DFT results

formula; case; functional; remark; result
indium zinc oxide (amorphous, 1 In per 1 Zn); "H atom (of a hydroxyl; nearest O at 0.978 and 1.99 Å; its O has Zn at 2.01 Å (which has 4 O), Zn at 2.07 Å (5 O), In at 2.48 Å (5 O)) at interstitial H (charge -1; as a hydroxyl; nearest metals Zn at 2.4 Å, Zn at 2.5 Å, Zn at 2.8 Å, Zn at 2.8 Å and Zn at 2.8 Å)"; r2SCAN; "such values missed their lab check, which had only other elements; a learned potential made the glass; it may ionize in a larger cell; metals trap two of the electrons, and in HSE06 such forms are almost never as stable as charge +1"; "C_Q(²H) 0.258 MHz; electric field gradient asymmetry parameter 0.01"
solid C4HF10Sb (SMILES FC(F)(F)[C](F)(F)[SbH][C](F)(F)C(F)(F)F); disordered molecular crystal modeled as ordered, space group P21/c, 4 formula units in the primitive cell; rev-vdW-DF2; this method missed its lab check on differences between like compounds; ΔZPVE (solid → vapor) -1.5 kJ/mol